Simulation summary

| crystal | symmetry | system | theory | result |
|---|---|---|---|---|
| Ru2PtCuAl2 | No. 65 | - | PBEsol | K_0 224 GPa |
| Cd7STe6 | No. 160 | V_Cd× defect (site 5 of 7), 42-atom host supercell | TM | calculated largest E_g near the Fermi energy 0.551 eV; calculated energy separation between the highest filled and lowest empty states 0.000 eV |